## hexagonal CdSe(10-10) covered by CuAl2(110)
r2SCAN+rVV10 results
remark: this method failed a lab check: work of separation
ideal work of separation: 0.979 J/m2

## TiGe2(001) deposited on trigonal SiO2(01-11)
r2SCAN+rVV10 with HSE06 band edges results
remark: this method failed a lab check: a barrier's change between two metals on one substrate
barrier height ΦBn: 3.56 eV
barrier height ΦBp: 4.31 eV

## CdSiAs2(110) covered by cubic La2O3(110)
r2SCAN+rVV10 results
ideal work of separation: 1.47 J/m2
minimum interfacial distance: 1.65 Å
interfacial dipole: -2.97 eV

## Rb2ZnCl4(001) covered by NbSe2(0001)
r2SCAN+rVV10 results
minimum interfacial distance: 3.37 Å
interfacial dipole: 0.239 eV

## Mg(10-10) deposited on SrCaSn(100)
r2SCAN+rVV10 with HSE06 band edges results
remark: this method failed a lab check: a barrier's change between two metals on one substrate
barrier height ΦBn: 0.218 eV
barrier height ΦBp: 0.401 eV

## TaTi/amorphous HfO2 interface
r2SCAN results
remark: a learned potential made the glass; this method failed a lab check: effective work function on HfO₂
EWF: 3.74 eV

## LaOS(201) with a Si(110) overlayer
r2SCAN+rVV10 with HSE06 band edges results
valence-band edge of Si above that of LaOS: 0.178 eV
conduction-band edge of Si above that of LaOS: -1.22 eV

## Ag0.5K0.5SbO3/KTaO3 interface, coherently strained to (001)-oriented KTaO3
a dielectric-dependent hybrid + SOC results
valence-band edge of Ag0.5K0.5SbO3 above that of KTaO3: 0.584 eV
calculated band gap Eg of Ag0.5K0.5SbO3: 1.03 eV
calculated band gap Eg of KTaO3: 3.77 eV

## Si(100) covered by La2Si2O7(011), fit 2
r2SCAN+rVV10 results
ideal work of separation: 1.12 J/m2
minimum interfacial distance: 1.72 Å
interfacial dipole: -3.51 eV

## hexagonal C(0001) deposited on YF3(010)
r2SCAN+rVV10 with HSE06 band edges results
remark: this method failed a lab check: a barrier's change between two metals on one substrate
barrier height ΦBn: 3.66 eV
barrier height ΦBp: 6.66 eV

## InP(111)B covered by TlBiS2(0001)
r2SCAN+rVV10 results
ideal work of separation: 0.745 J/m2
minimum interfacial distance: 2.79 Å
interfacial dipole: -0.871 eV

## Mo/BP(001) stack
r2SCAN with HSE06 band edges results
remark: this method failed a lab check: a barrier's change between two contacts on one III–V crystal; this method failed a lab check: a barrier's change between two nitrides or other such compounds on Si or Ge
barrier height ΦBn: 1.57 eV
barrier height ΦBp: 0.375 eV